Calculated properties

Crystal, Space group, System, Functional, Formation energy per atom [eV per atom]
W2SiO6, #1, spin-restricted, r²SCAN, -2.3
GaCrGeS5, P-1, -, r²SCAN+rVV10, -0.7
antifluorite Ca2Ge, -, -, r²SCAN, -0.7
CaNiMoO6, P-6c2, -, r²SCAN+U, -1.9